First-principles data

* Rb2K(CO3)F [C2], element: F: DFT-PBEsol sensitivity of the mean ¹⁹F shielding constant σ to volume expansion 3.98 ppm per %, largest ¹⁹F CSA span (Ω) 27 ppm